{"formula": "clean Si(001)-2×1 at an in-plane strain of +3.0%", "case": "reaction SiH3CH3(g) → SiH2CH3* + H* (dissociative adsorption) at the two atoms of one dimer (bare Si and bare Si), 2.51 nm² cell", "xc": "rev-vdW-DF2//r2SCAN+rVV10", "remark": "r2SCAN+rVV10 missed its lab check on barriers", "activation barrier (from the adsorbed state) [eV]": 0.31, "transition-state energy (relative to the separated reactants) [eV]": -0.26, "reverse barrier [eV]": 1.90, "overall barrier (largest rise from any state to a later one) [eV]": 0.31}
{"formula": "hydroxylated (101) surface of α-cristobalite SiO2, 4.9 OH nm⁻², all single silanols", "case": "reaction O-ZrCl3* + H2O → O-ZrCl2(OH)* + HCl (co-reactant's ligand exchange; following O-H* + ZrCl4 → O-ZrCl3* + HCl; the grafted Zr is bonded to one O and one OH of the surface), 1.63 nm² cell", "xc": "RPBE//r2SCAN+rVV10", "remark": "r2SCAN+rVV10 missed its lab check on barriers", "activation barrier (from the adsorbed state) [eV]": 0.83, "transition-state energy (relative to the separated reactants) [eV]": 0.35, "reverse barrier (from the adsorbed products) [eV]": -0.01, "overall barrier (largest rise from any state to a later one, desorption included) [eV]": 0.85}